cubic Laves phase ScIr2, neutral vacancy on the Sc sublattice (V_Sc), 24-atom cell by PBE => N(E) within ~0.4 eV of EF 0.778 states/eV per atom
sinoite (Si2N2O), neutral vacancy on the Si sublattice (V_Si), 30-atom cell, from the pure elements by AM05 (remark: doubtful: it includes the strain energy of another functional's geometry) => E_f 13.39 eV
In2Ga4AlSb7 in R3m, rhombohedral by PET-MAD-S 1.6 (machine-learned potential) => formation energy from the elements -0.22 eV atom⁻¹
Fe6AlAsN2(100) slab in I-42m, tetragonal, 5.2 Å film by PET-OMat-S (machine-learned potential) => surface energy 1.58 J m⁻²